Calculated properties

Task: estimate the r2SCAN result for Rb$_4$(O$_2$)$_3$ (space group P1, triclinic).
Answer: worst-axis resistivity scaling figure of merit ρ$_0$ × λ 201 ×10⁻¹⁶ Ω m² and transport spin polarization -100 %

Q: What does r2SCAN+rVV10 give for CsGaHfCl6 (space group P-31c)?
A: The Cl 3p PDOS per atom integrated over occupied states is 5.4 and the band center ε_3p − E$_{VBM}$ of occupied Cl states is -2.45 eV.